Calculations on an F atom (bonded to W, and to Al of the surface; F-W 2.22 Å, F-surface Al 1.75 Å) of intact adsorbed WF6 on bare (0001) surface of α-Al₂O₃ (coverage = 0.73/nm2) with r2SCAN ΔSCF on r2SCAN+rVV10 geometries (remark: not checked against measurements; partly dissociated, with a bond stretched by over 18%; at best metastable, as a reacted form is lower; a bond of the surface opens) yield a F 1s XPS chemical shift referenced to the F atom bonded to W in the free WF₆ molecule of -2.11 eV, a F 1s binding-energy shift excluding final-state relaxation, relative to F bound to W in gaseous WF₆ of -1.64 eV and a final-state term of ΔBE(F 1s) vs. gas-phase WF₆ (reference F bonded to W) of -0.47 eV.
With optB88-vdW//rev-vdW-DF2, we obtain for CH₃C(O)CHC(CH₂)O adspecies on the Si termination of NiSi₂(111) (remark: the same calculation in rev-vdW-DF2 missed its lab check) an energy of formation from CH₄(g), H₂O(g) and H₂(g) of 4.03 eV.
Calculations on SiClI3 adsorbed on Si-terminated IrSi(011) (axes b < a < c) with RPBE//rev-vdW-DF2 (remark: the same calculation in rev-vdW-DF2 missed its lab check; some starts fell apart, so it may be short-lived) yield an adsorption energy, with more negative values meaning stronger binding of 0.33 eV and a ΔEf [HCl(g)/SiH₄(g)/HI(g)/H₂(g) reference] of -2.07 eV.
Calculations on Mo replacing Ta (Mo_Ta) in tantalum nitride (TaN) in P-6m2, #187 (chemical potentials bounded by the elemental phases or spontaneous vacancy formation, competing compounds not considered) with PBEsol on r2SCAN geometries (remark: not checked against measurements) yield a dissolution energy of Mo from bulk Mo (Ta-rich) of 1.35 eV and a dissolution energy of Mo from bulk Mo (N-rich) of -1.31 eV.
With ωB97M(2) with measured sublimation enthalpies and rev-vdW-DF2's formation energy of the solid, we obtain for the reaction Co(acac)3(g) + AlI3(g) + 15/2 H2(g) → CoAl(s) + 6 CO(g) + 3/2 I2(g) + 9 CH4(g) (acac: acetylacetonate) (remark: the same calculation in ωB97M-V missed its lab check) a ΔrH(298 K) of 0.52 eV.
With r2SCAN with HSE06 band edges, we obtain for P replacing B (P_B) in cubic BAs in F-43m, #216 (remark: unreliable, as a larger cell changes the relaxation energy greatly) an average vibrational quantum for electron capture by a centre of charge +2 of 41 meV.
With LAK on r2SCAN geometries, we obtain for an O atom (bonded to 2 In and 1 Ga; to 3 In and 1 Ga without the defect; 2.89 Å from the defect) at an O vacancy holding one H (charge -1; as H on metal; the missing O was bonded to 2 In and 1 Ga; nearest metals Ga at 1.9 Å, In at 2.2 Å, In at 2.5 Å, In at 3.5 Å and In at 3.7 Å) in amorphous mixed oxide of indium, gallium and zinc in the atomic proportions 3:1:1 (remark: such values missed their lab check; a learned potential made the glass; it may ionize in a larger cell; metals trap two of the electrons, and in HSE06 such forms are almost never as stable as charge +1) a C_Q (e²qQ/h) of ¹⁷O of 4.02 MHz.
With TASK on r2SCAN geometries, we obtain for Fd-3m Si_(1−x)Te_x with x = 1.56% (7.7×10²⁰ substitutional Te atoms per cm³) (neutral dopants in a periodic supercell, undoped r2SCAN lattice parameters, without SOC) (remark: not checked against measurements) a number of delocalised electrons contributed per dopant of 2.
Calculations on the gas-phase dissociative ionization e⁻ + Li(dmae) → Li⁺ + dmae + 2 e⁻ (dmae: 2-dimethylaminoethoxo) with ωB97M-V//ωB97X-D3(BJ) (remark: not checked against measurements) yield a thermochemical threshold at 0 K of 9.61 eV.
With r2SCAN, we obtain for an In atom (with a share of the trapped electrons; neighbours O at 2.11, 2.15, 2.16, 2.25 and 2.35 Å; nearest metal In at 2.72 Å; 3.14 Å from the defect) at interstitial H (charge -1; as a hydroxyl; nearest metals In at 2.6 Å, In at 2.6 Å, In at 2.6 Å, In at 2.8 Å and In at 3.1 Å) in amorphous In-Ga oxide (In:Ga = 3:1) (remark: such values missed their lab check, which had only other elements; a learned potential made the glass; it may ionize in a larger cell; metals trap two of the electrons, and in HSE06 such forms are almost never as stable as charge +1; includes a lasting rearrangement of the glass) a ¹¹⁵In quadrupole coupling C_Q (eQV_zz/h) of -175 MHz and an asymmetry ηQ of the quadrupole coupling tensor of 0.30.
With rev-vdW-DF2, we obtain for CHCCHCHCCH adsorbed on the Mo(111) surface a shortest interfacial C–Mo bond, adsorbate C to surface Mo of 2.22 Å and a maximum C-C bond length within the adsorbate of 1.48 Å.
Calculations on the reactant complex of the gas-phase ligand exchange Ru(dmpd)2 + AlH3 → RuH(dmpd) + AlH2(dmpd) (singlet; dmpd: 2,4-dimethylpentadienyl) with ωB97X-D3(BJ) yield a r_Ru–C (bond cleaved in the reaction) of 2.18 Å, a Mayer bond index of the Ru-C bond that the reaction cleaves of 2.73, a r_Al–H (bond cleaved in the reaction) of 1.61 Å, a Mayer bond index of the Al-H bond that the reaction cleaves of 0.91, a Ru–H separation for the bond created by the reaction of 3.51 Å and a Mayer bond index of the Ru-H bond that the reaction creates of 0.04.
Calculations on intermetallic Al₃Ni in Pnma, #62 (Al-rich by 0.2 at.%) with PBEsol + transition-state theory with r2SCAN vibrations (remark: the same calculation in r2SCAN missed its lab check on diffusion in compounds; leaves out a mechanism that could be faster; a lower path may exist) yield an Ea(Df.u., ∥ c, 300 °C) for net transport of whole formula units, non-tracer of 2.61 eV, a lg(D∥c/(cm²/s)) for net, non-tracer transport of complete formula units, T = 100 °C of -36.9, a lg(D∥c/(cm²/s)) for net, non-tracer transport of complete formula units, T = 300 °C of -24.5 and a lg(D∥c/(cm²/s)) for net, non-tracer transport of complete formula units, T = 400 °C of -21.1.
Calculations on OsH⁻ formation by electron attachment to gas-phase OsH₂ with loss of a neutral hydrogen atom with B2GP-PLYP-D3(BJ)//ωB97X-D3(BJ) (remark: not checked against measurements; a ground state's spin is unsure; spin-contaminated) yield a thermochemical threshold at 0 K of 1.96 eV.
Calculations on the reaction Ru(EtCp)2 → Ru(EtCp)* + EtCp* (Ru(EtCp)2 = bis(ethylcyclopentadienyl)ruthenium) at a full inhibitor layer of butanal (bound by butanal → C4H7O* + ½ H2; 6.1 per nm²) on pristine Co(0001) (at a gas pressure of 10 Pa, in a 1.47 nm² simulation cell) with transition-state theory on r2SCAN+rVV10 (remark: not checked against measurements; a structure isn't fully relaxed; a surface atom is drawn up, over an unknown barrier; from a constrained structure, not a true saddle; the final products' energy is unknown; the top may be a constrained point on the way into the layer; with estimated vibrations) yield a log10 of the net turnover frequency in s⁻¹ at 150 °C, neglecting competing reactions of -55.7, a log10 of the net turnover frequency in s⁻¹ at 250 °C, neglecting competing reactions of -45.3 and a log10 of the net turnover frequency in s⁻¹ at 350 °C, neglecting competing reactions of -38.2.
With DD-r2SCAN, we obtain for Ta replacing Si (Ta_Si) in zinc-blende SiGe in F-43m, #216 (ordered alloy, lowest-energy configuration for each charge state) (remark: one charge would lose its carrier to a band; not checked against measurements) a (+/0) CTL above the VBM of -0.13 eV, a pressure dependence of the (+1/0) level above EV, d(ET − EV)/dP of 81 meV/GPa and a pressure derivative of the (+1/0) level depth below the conduction-band minimum of -98 meV/GPa.